Calculated properties

| Crystal | Case | Method | Remark | Result |
|---|---|---|---|---|
| clean Cu(110) surface | MoCl5 adsorbed, 1.08 nm² cell | optB88-vdW//r²SCAN+rVV10 | not checked against measurements | molecular adsorption energy (negative if bound) -3.86 eV |
| a-HfO2 with an OH site density of 6.7 sites/nm² | reaction C7H8N* + H* → toluidine at a full inhibitor layer of p-toluidine (bound by toluidine + OH* → C7H8N* + H2O; 4.2 per nm²), 1.19 nm² cell | HSE06-D3(BJ)//r²SCAN+rVV10 | r2SCAN+rVV10 missed its lab check on layers' densities and losses; one patch of a glass that a learned potential made | reaction barrier 0.67 eV; energy of reaction to the adsorbed products 0.33 eV; overall reaction energy to the desorbed, non-interacting products 1.51 eV; desorption energy of the gaseous by-product 1.18 eV |
| wz-CoO(0001) with 5.7 bridging OH nm⁻², as a model of the native oxide on cobalt | (cyclopentadienyl)tris(dimethylamido)hafnium adsorbed, 1.40 nm² cell | r²SCAN+rVV10 | includes a rearrangement of the surface | Δμ per cell on adsorption (positive for positive end outward) 0.22 e Å; zero-point energy correction to the adsorption energy 0.15 eV; harmonic adsorption entropy at 250 °C and 1 bar -297 J/(mol K) |
| clean Rh(111) surface | reaction MoF6 → MoF5* + F*, 0.99 nm² cell | r²SCAN+rVV10 | r2SCAN+rVV10's magnetism here may be an artefact | atoms-in-molecules (AIM) charge of the reacting Rh atom at the transition state -0.13 e; atoms-in-molecules (AIM) charge of the reacting Mo atom at the transition state 2.51 e; atoms-in-molecules (AIM) charge of the reacting F atom at the transition state -0.65 e |